* amorphous In-Ga-Zn oxide (In:Ga:Zn = 2:1:2), O atom (bonded to 2 In and 2 Zn; 3.37 Å from the defect) at an O vacancy holding one H (charge -1; as H on metal; the missing O was bonded to 3 In and 1 Zn; nearest metals In at 1.8 Å, In at 2.2 Å, Zn at 2.2 Å, In at 2.3 Å and Zn at 3.7 Å): LAK on r²SCAN geometries (remark: such values missed their lab check; a learned potential made the glass; it may ionize in a larger cell; metals trap two of the electrons, and in HSE06 such forms are almost never as stable as charge +1) nuclear quadrupole coupling constant C_Q of ¹⁷O -1.90 MHz
* amorphous In-Ga mixed oxide with a molar In-to-Ga ratio of 1:5, O atom (bonded to 3 Ga; 2.57 Å from the defect) at an O vacancy holding one H (charge -1; as H on metal; the missing O was bonded to 3 Ga; nearest metals Ga at 2.0 Å, Ga at 2.2 Å, Ga at 2.2 Å, Ga at 3.4 Å and In at 3.5 Å): r²SCAN (remark: not checked against measurements; a learned potential made the glass; it may ionize in a larger cell; metals trap two of the electrons, and in HSE06 such forms are almost never as stable as charge +1; without the cell's charged background, about 0.2 eV higher per unit of positive charge; with the core hole its sign may differ) initial-state ΔBE(O 1s) vs. the O mean in the defect-free film 0.31 eV, O 1s binding energy shift in the initial-state approximation, relative to the same atom without the defect 0.43 eV
* aqueous oxidation of the Si-B bond of Si(OH)3-BH3⁻ (a cluster model of boron-doped silicon) by HO2⁻, +3 explicit H2O, 1 M etchant, 1-step oxidation: B3LYP-D4/C-PCM (remark: this method missed its lab check; continuum solvation is poor at so high a charge) rise in G at 25 °C evaluated between the same two points as the ωB97M-V barrier 77.9 kJ/mol
* α-cristobalite SiO2(101) with a single-silanol surface concentration of 4.9 × 10¹⁴ cm⁻², reaction O-H* + ZnMe2 → O-ZnMe* + CH4 (first ligand exchange), A_cell = 1.63 nm²: r²SCAN+rVV10 ZPE contribution to E_a (from the adsorbed state) -0.10 eV, zero-point energy correction to the transition-state energy relative to the separated reactants -0.06 eV, zero-point correction to the adsorption energy of the unreacted molecule 0.04 eV, ΔZPE (separated reactants → separated products) 0.02 eV
* hydroxylated anatase TiO2(001), with 4.7 terminal OH per nm², C atom (in C2H3O2; bonded to 3 H and C) of the adsorbed product of the step OH* + AcOH → OAc* + H2O, coverage 0.78 per nm²: r²SCAN+rVV10 (remark: the real surface's full reconstruction is left out; the product may have lower forms) interatomic distance between bonded C and H atoms 1.09 angstrom, C–C bond length 1.49 angstrom, vertical distance above the highest heavy atom of the adsorbate-free surface 1.8 angstrom
* zircon-type hafnium silicate, rhenium at the hafnium position (Re_Hf): r²SCAN with HSE06 band edges (remark: spin-orbit coupling matters here, and is left out; less sure for a partly filled d or f shell; the host's gap may be too narrow) (0/−) defect level above the top of the valence band 4.58 eV, (0/−) defect level below the bottom of the conduction band 2.66 eV, (−/2−) defect level above the top of the valence band 6.04 eV, (−/2−) defect level below the bottom of the conduction band 1.20 eV
* second transition state in the aqueous oxidation of the Si-Ge bond of SiH2(OH)-GeH3 (a cluster model of SiGe) by H2O2 with F⁻, 3 further explicit waters, etchant at 1 mol/L, its parts already together, multistep oxidation; at this point: 2 H transfers: B3LYP-D4/C-PCM Si–Ge_LG distance (LG: leaving group) 2.413 angstrom, magnitude of the imaginary wavenumber 766 cm⁻¹
* pre-reactive complex for the protonolysis reaction Ga(C2H5)3 + CH3CH2OH → Ga(CH3CH2O)(C2H5)2 + C2H6 in the gas phase, S = 0: r²SCAN-D4//ωB97X-D3(BJ) (remark: not checked against measurements) relative enthalpy at 298 K (vs. separated reactants) -55.5 kJ/mol
* Ga2O3 in the amorphous state, O atom (of a hydroxyl; neighbours Ga at 1.96 Å (which has 5 O), Ga at 1.97 Å (6 O), Ga at 2.33 Å (5 O); H at 0.966 Å; 0.97 Å from the defect) at interstitial H (charge -1; as a hydroxyl; nearest metals Ga at 2.5 Å, Ga at 2.6 Å, Ga at 2.9 Å, Ga at 3.2 Å and Ga at 3.2 Å): r²SCAN ΔSCF (remark: a learned potential made the glass; it may ionize in a larger cell; metals trap two of the electrons; without the cell's charged background, about 0.2 eV higher per unit of positive charge) O 1s binding energy relative to the average for oxygen in the defect-free film 1.06 eV
* COOH on the dmpd-covered Ru(0001) surface (1.3 dmpd nm⁻²), 1.59 nm² cell, dmpd: 2,4-dimethylpentadienyl: rev-vdW-DF2 Bader net charge Q_ads -0.46 e, ΔWF on adsorption 0.12 eV, upper end of the adsorbate's harmonic vibrational spectrum 3525 cm⁻¹
* dimerized Ge(100)-(2×1) with one terminal Ge-H bond per dimer atom, etch step (*Ge)2Ge(OH)2 + HF(g) → (*Ge)GeF(OH)2 + *GeH (HF breaking the Ge-Ge back bond; once the site has reacted with 1 H2O), A_cell = 1.28 nm²: RPBE//r²SCAN+rVV10 (remark: r2SCAN+rVV10 missed its lab check on barriers) activation barrier relative to the adsorbed reactants 1.80 eV, energy of the transition state with respect to the infinitely separated reactants 1.60 eV, activation energy of the reverse reaction 1.34 eV
* bilayer of GaSe-type Ga2SSe (S-Ga-Ga-Se from the bottom) in AbbA CaaC stacking, stacking notation starts at the bottom, capitals mark anions: LDA (remark: not checked against measurements) valence band edge referenced to the upper vacuum level -5.611 eV, CB edge position vs. top vacuum level -3.919 eV